At the r2SCAN shifted to the HSE06 gap+SOC level, TlMgAlCl₆ (#149) shows an index of refraction at 589 nm for light polarized perpendicular to the c-axis of 1.80 and a real part of the refractive index for E ∥ c at 589 nm of 1.83.
At the r2SCAN+rVV10 shifted to the HSE06 gap level, RbAcS₂ (#166) shows an index of refraction at 589 nm for light polarized perpendicular to the c-axis of 2.17 and a real part of the refractive index for E ∥ c at 589 nm of 2.06.
According to r2SCAN+U+rVV10 shifted to the HSE06 gap, VOBr₂ (vanadium oxydibromide) (#71) has a refractive index for 589 nm light polarised parallel to the a-axis of 4.25, a refractive index at 589 nm for light polarized along b of 2.40 and a real part of the refractive index for E ∥ c at 589 nm of 2.81.
At the r2SCAN shifted to the HSE06 gap level, Eu2MgH6 (P-3m1) shows an index of refraction at 589 nm for light polarized perpendicular to the c-axis of 2.72 and a real part of the refractive index for E ∥ c at 589 nm of 3.21.
According to r2SCAN shifted to the HSE06 gap, NaFeN (P21/c) has a refractive index at 589 nm normal to the bc plane of 2.39, a refractive index at 589 nm for light polarized along b of 3.18 and a real part of the refractive index for E ∥ c at 589 nm of 3.49.
According to r2SCAN shifted to the HSE06 gap, BaEu(CN2)Br2 (Cm) has a refractive index at 589 nm for light polarized along b of 1.79, an index of refraction at 589 nm for light polarized 21° from the c-axis of 1.79 and an index of refraction at 14° to the a-axis for a wavelength of 589 nm of 2.00.
According to r2SCAN+rVV10 shifted to the HSE06 gap, AuAlTe₂ (#9) has an index of refraction at 589 nm for light polarized 28° from the c-axis of 3.18, a refractive index at 589 nm for light polarized along b of 3.19 and an index of refraction at 11° to the a-axis for a wavelength of 589 nm of 3.63.
According to r2SCAN+rVV10 shifted to the HSE06 gap, GdAt₂Cl (#12) has an index of refraction at 589 nm for light polarized 48° from the c-axis of 2.02, a refractive index at 589 nm for light polarized along b of 2.04 and an index of refraction at 30° to the a-axis for a wavelength of 589 nm of 2.15.
At the r2SCAN shifted to the HSE06 gap level, Na₂LiRhO₄ (#10) shows an index of refraction at 589 nm for light polarized 49° from the c-axis of 2.29, a refractive index at 589 nm for light polarized along b of 2.55 and an index of refraction at 31° to the a-axis for a wavelength of 589 nm of 3.54.
At the r2SCAN shifted to the HSE06 gap level, Pa₂MgSb₂N₂ (#12) shows a refractive index at 589 nm for light polarized along b of 3.31, an index of refraction at 4° to the a-axis for a wavelength of 589 nm of 4.03 and a refractive index n for 589 nm light polarised almost normal to the a–b plane of 3.98.
At the r2SCAN shifted to the HSE06 gap level, BaNdReN₄ (#11) shows a refractive index at 589 nm for light polarized along b of 2.44, a refractive index at 589 nm normal to the ab plane of 2.46 and a refractive index for 589 nm light polarised parallel to the a-axis of 2.55.
At the r2SCAN shifted to the HSE06 gap+SOC level, Rb4TlI5 (Immm) shows a refractive index for 589 nm light polarised parallel to the a-axis of 1.90, a refractive index at 589 nm for light polarized along b of 1.92 and a real part of the refractive index for E ∥ c at 589 nm of 1.89.
According to r2SCAN+rVV10 shifted to the HSE06 gap, Tl₂CmP₂S₇ (#12) has an index of refraction at 18° to the a-axis for a wavelength of 589 nm of 2.46, a refractive index at 589 nm for light polarized along b of 2.58 and an index of refraction at 589 nm for light polarized 37° from the c-axis of 2.60.
At the r2SCAN shifted to the HSE06 gap level, Ho₄O₄(BO₃)Cl (#14) shows an index of refraction at 8° to the a-axis for a wavelength of 589 nm of 1.86, a refractive index at 589 nm for light polarized along b of 1.91 and a refractive index n for 589 nm light polarised almost normal to the a–b plane of 1.91.
At the r2SCAN+U shifted to the HSE06 gap level, VO(OH) (Pnma) shows a refractive index for 589 nm light polarised parallel to the a-axis of 2.22, a refractive index at 589 nm for light polarized along b of 2.26 and a real part of the refractive index for E ∥ c at 589 nm of 2.42.
According to r2SCAN shifted to the HSE06 gap, Li₂Rh₂GeO₆ (#12) has a refractive index at 589 nm normal to the ab plane of 2.02, a refractive index at 589 nm for light polarized along b of 2.31 and a refractive index for 589 nm light polarised parallel to the a-axis of 2.36.
According to r2SCAN shifted to the HSE06 gap, PtP₂ (platinum diphosphide) (#58) has a refractive index for 589 nm light polarised parallel to the a-axis of 5.78, a refractive index at 589 nm for light polarized along b of 5.26 and a real part of the refractive index for E ∥ c at 589 nm of 6.06.
At the r2SCAN+rVV10 shifted to the HSE06 gap level, CsLi₂ScI₆ (#148) shows an index of refraction at 589 nm for light polarized perpendicular to the c-axis of 1.97 and a real part of the refractive index for E ∥ c at 589 nm of 1.94.
According to r2SCAN+U shifted to the HSE06 gap, Mg30NiFeO32 (P4/mmm) has an index of refraction at 589 nm for light polarized perpendicular to the c-axis of 1.75 and a real part of the refractive index for E ∥ c at 589 nm of 1.76.
At the r2SCAN shifted to the HSE06 gap level, CsSr₂GaO₄ (#63) shows a refractive index for 589 nm light polarised parallel to the a-axis of 1.85, a refractive index at 589 nm for light polarized along b of 1.83 and a real part of the refractive index for E ∥ c at 589 nm of 1.84.
According to r2SCAN+rVV10 shifted to the HSE06 gap, C₁₁H₁₁NO₆ (#2) has an index of refraction at 589 nm along a principal axis tilted 30° from b of 1.49, an index of refraction at 52° to the a-axis for a wavelength of 589 nm of 1.80 and an index of refraction at 589 nm for light polarized 30° from the c-axis of 2.02.
At the r2SCAN+rVV10 shifted to the HSE06 gap level, Cs₃La₂TbSe₆ (#12) shows a refractive index at 589 nm normal to the ab plane of 2.32, a refractive index at 589 nm for light polarized along b of 2.43 and a refractive index for 589 nm light polarised parallel to the a-axis of 2.43.
At the r2SCAN+U shifted to the HSE06 gap level, Rb₄UBr₇ (#12) shows an index of refraction at 589 nm for light polarized 25° from the c-axis of 1.67, an index of refraction at 41° to the a-axis for a wavelength of 589 nm of 1.69 and a refractive index at 589 nm for light polarized along b of 1.73.
According to r2SCAN+U shifted to the HSE06 gap, FeOF (iron oxyfluoride) (#92) has an index of refraction at 589 nm for light polarized perpendicular to the c-axis of 2.09 and a real part of the refractive index for E ∥ c at 589 nm of 2.10.